{"compound": "monoclinic Fe₆Ge₈Rh₂ThY₃", "space_group": "Cm", "method": "DFT-r2SCAN", "theoretical density [g cm⁻³]": 7.82, "decomposition energy ΔE_d (compound minus competing phases) [meV atom⁻¹]": 52, "crystal binding energy relative to isolated atoms [eV per atom]": 4.95, "Fermi-level density of states [per eV per atom]": 0.37}
{"compound": "orthorhombic AlB₃Ga₂", "space_group": "Immm", "method": "DFT-r2SCAN", "theoretical density [g cm⁻³]": 3.80, "decomposition energy ΔE_d (compound minus competing phases) [meV atom⁻¹]": 237, "crystal binding energy relative to isolated atoms [eV per atom]": 4.44, "Fermi-level density of states [per eV per atom]": 0.36}
{"compound": "hexagonal As₃Mn₇", "space_group": "P6₃mc", "method": "r²SCAN+rVV10", "theoretical density [g cm⁻³]": 6.35, "decomposition energy ΔE_d (compound minus competing phases) [meV atom⁻¹]": 102, "crystal binding energy relative to isolated atoms [eV per atom]": 3.58, "Fermi-level density of states [per eV per atom]": 0.52}
{"compound": "triclinic Ag₅NOPSb", "space_group": "P1", "method": "r²SCAN+rVV10", "theoretical density [g cm⁻³]": 7.89, "decomposition energy ΔE_d (compound minus competing phases) [meV atom⁻¹]": 42}
{"compound": "cubic CuGeSc", "space_group": "F4̄3m", "method": "DFT-r2SCAN", "theoretical density [g cm⁻³]": 5.82, "decomposition energy ΔE_d (compound minus competing phases) [meV atom⁻¹]": 75, "crystal binding energy relative to isolated atoms [eV per atom]": 4.57, "Fermi-level density of states [per eV per atom]": 0.10}
{"compound": "orthorhombic O₂TeZn₃", "space_group": "Cmc2₁", "method": "r²SCAN+rVV10", "theoretical density [g cm⁻³]": 6.29, "decomposition energy ΔE_d (compound minus competing phases) [meV atom⁻¹]": 141, "crystal binding energy relative to isolated atoms [eV per atom]": 3.36}
{"compound": "CuGaCrO4", "space_group": "Imma", "method": "r²SCAN+U", "theoretical density [g cm⁻³]": 5.78, "decomposition energy ΔE_d (compound minus competing phases) [meV atom⁻¹]": 2}
{"compound": "rhombohedral Bi₃GaTe₆", "space_group": "R3̄m", "method": "r²SCAN+rVV10", "theoretical density [g cm⁻³]": 7.31, "decomposition energy ΔE_d (compound minus competing phases) [meV atom⁻¹]": 73, "crystal binding energy relative to isolated atoms [eV per atom]": 2.79, "Fermi-level density of states [per eV per atom]": 0.03}
{"compound": "YTaN", "space_group": "Cmcm", "method": "DFT-r2SCAN", "theoretical density [g cm⁻³]": 9.67, "decomposition energy ΔE_d (compound minus competing phases) [meV atom⁻¹]": 182, "crystal binding energy relative to isolated atoms [eV per atom]": 6.75, "Fermi-level density of states [per eV per atom]": 0.41}
{"compound": "tetragonal MoRu₄₀Si₃₉", "space_group": "I4/m", "method": "DFT-r2SCAN", "theoretical density [g cm⁻³]": 8.73, "decomposition energy ΔE_d (compound minus competing phases) [meV atom⁻¹]": 28, "crystal binding energy relative to isolated atoms [eV per atom]": 6.11, "Fermi-level density of states [per eV per atom]": 0.13}
{"compound": "triclinic FeIn₂Se₆Si", "space_group": "P1̄", "method": "r²SCAN+rVV10", "theoretical density [g cm⁻³]": 5.35, "decomposition energy ΔE_d (compound minus competing phases) [meV atom⁻¹]": 89, "crystal binding energy relative to isolated atoms [eV per atom]": 3.61}
{"compound": "trigonal As₅Ge₃Sc", "space_group": "P3m1", "method": "r²SCAN+rVV10", "theoretical density [g cm⁻³]": 5.22, "decomposition energy ΔE_d (compound minus competing phases) [meV atom⁻¹]": 41, "crystal binding energy relative to isolated atoms [eV per atom]": 3.88, "Fermi-level density of states [per eV per atom]": 0.10}
{"compound": "orthorhombic Mg₂MnN₄Ru", "space_group": "C222₁", "method": "DFT-r2SCAN", "theoretical density [g cm⁻³]": 5.76, "crystal binding energy relative to isolated atoms [eV per atom]": 4.57, "Fermi-level density of states [per eV per atom]": 0.091}
{"compound": "monoclinic Nb₅Si₂", "space_group": "C2/m", "method": "DFT-r2SCAN", "theoretical density [g cm⁻³]": 7.24, "decomposition energy ΔE_d (compound minus competing phases) [meV atom⁻¹]": 274, "crystal binding energy relative to isolated atoms [eV per atom]": 6.22, "Fermi-level density of states [per eV per atom]": 0.66}
{"compound": "orthorhombic La₂PrScSe₆", "space_group": "Pnnm", "system": "no spin", "method": "DFT-r2SCAN", "theoretical density [g cm⁻³]": 5.87}
{"compound": "tr6-CaGe₂", "method": "DFT-r2SCAN", "theoretical density [g cm⁻³]": 4.39, "crystal binding energy relative to isolated atoms [eV per atom]": 3.84, "Fermi-level density of states [per eV per atom]": 0.109}
{"compound": "rhombohedral Ga₂NTi₂", "space_group": "R3̄m", "method": "DFT-r2SCAN", "theoretical density [g cm⁻³]": 5.87, "decomposition energy ΔE_d (compound minus competing phases) [meV atom⁻¹]": 54, "crystal binding energy relative to isolated atoms [eV per atom]": 5.00, "Fermi-level density of states [per eV per atom]": 0.48}
{"compound": "monoclinic O₄WY", "space_group": "P2₁/m", "method": "r²SCAN+U", "theoretical density [g cm⁻³]": 6.85, "decomposition energy ΔE_d (compound minus competing phases) [meV atom⁻¹]": 95}
{"compound": "orthorhombic BeHg₃S₄", "space_group": "Pmn2₁", "method": "DFT-r2SCAN", "theoretical density [g cm⁻³]": 6.85, "decomposition energy ΔE_d (compound minus competing phases) [meV atom⁻¹]": 46, "crystal binding energy relative to isolated atoms [eV per atom]": 2.57}
{"compound": "monoclinic BFMgO₂", "space_group": "P2₁/c", "method": "DFT-r2SCAN", "theoretical density [g cm⁻³]": 3.30, "decomposition energy ΔE_d (compound minus competing phases) [meV atom⁻¹]": 49, "crystal binding energy relative to isolated atoms [eV per atom]": 5.91}
{"compound": "TmFePt4", "space_group": "F-43m", "method": "DFT-r2SCAN", "theoretical density [g cm⁻³]": 16.10, "decomposition energy ΔE_d (compound minus competing phases) [meV atom⁻¹]": 291}
{"compound": "tetragonal CaIr₅Si₃", "space_group": "P4/mmm", "method": "DFT-r2SCAN", "theoretical density [g cm⁻³]": 13.12, "decomposition energy ΔE_d (compound minus competing phases) [meV atom⁻¹]": 260, "crystal binding energy relative to isolated atoms [eV per atom]": 6.31, "Fermi-level density of states [per eV per atom]": 0.37}
{"compound": "orthorhombic O₆SiTi₃", "space_group": "Cmcm", "method": "r²SCAN+U", "theoretical density [g cm⁻³]": 4.14}
{"compound": "triclinic MoS₃", "space_group": "P1", "method": "r²SCAN+rVV10", "theoretical density [g cm⁻³]": 3.76, "decomposition energy ΔE_d (compound minus competing phases) [meV atom⁻¹]": 16, "crystal binding energy relative to isolated atoms [eV per atom]": 4.54}
{"compound": "Ga7B3", "space_group": "P-3m1", "method": "DFT-r2SCAN", "theoretical density [g cm⁻³]": 5.85, "decomposition energy ΔE_d (compound minus competing phases) [meV atom⁻¹]": 229, "crystal binding energy relative to isolated atoms [eV per atom]": 3.62, "Fermi-level density of states [per eV per atom]": 0.27}
{"compound": "monoclinic GaLaS₅Sr₂", "space_group": "P2₁/c", "method": "DFT-r2SCAN", "theoretical density [g cm⁻³]": 4.08, "decomposition energy ΔE_d (compound minus competing phases) [meV atom⁻¹]": 52, "crystal binding energy relative to isolated atoms [eV per atom]": 4.80}
{"compound": "Be(SCN)2", "space_group": "C2", "method": "r²SCAN+rVV10", "theoretical density [g cm⁻³]": 2.02, "crystal binding energy relative to isolated atoms [eV per atom]": 5.06}
{"compound": "orthorhombic Ca₂Si", "method": "r²SCAN+rVV10", "theoretical density [g cm⁻³]": 2.20, "decomposition energy ΔE_d (compound minus competing phases) [meV atom⁻¹]": -44, "crystal binding energy relative to isolated atoms [eV per atom]": 3.64, "experimental value": "density 2.17 g/cm³ (PbCl2 type)"}
{"compound": "tetragonal Si₂SnZr₆", "space_group": "P4/mbm", "method": "DFT-r2SCAN", "theoretical density [g cm⁻³]": 6.49, "decomposition energy ΔE_d (compound minus competing phases) [meV atom⁻¹]": 47, "crystal binding energy relative to isolated atoms [eV per atom]": 5.90, "Fermi-level density of states [per eV per atom]": 0.45}
{"compound": "orthorhombic AsCuInO₅", "space_group": "Pnma", "method": "r²SCAN+rVV10", "theoretical density [g cm⁻³]": 5.50, "decomposition energy ΔE_d (compound minus competing phases) [meV atom⁻¹]": 49, "crystal binding energy relative to isolated atoms [eV per atom]": 4.41}
{"compound": "tetragonal Fe₆Ge₆H₈Hf₇", "space_group": "I4/mmm", "method": "DFT-r2SCAN", "theoretical density [g cm⁻³]": 10.42, "decomposition energy ΔE_d (compound minus competing phases) [meV atom⁻¹]": 38, "crystal binding energy relative to isolated atoms [eV per atom]": 4.66, "Fermi-level density of states [per eV per atom]": 0.26}
{"compound": "Pd2AuGaO5", "space_group": "Pmmm", "method": "DFT-r2SCAN", "theoretical density [g cm⁻³]": 8.41, "decomposition energy ΔE_d (compound minus competing phases) [meV atom⁻¹]": 176, "crystal binding energy relative to isolated atoms [eV per atom]": 3.91, "Fermi-level density of states [per eV per atom]": 0.22}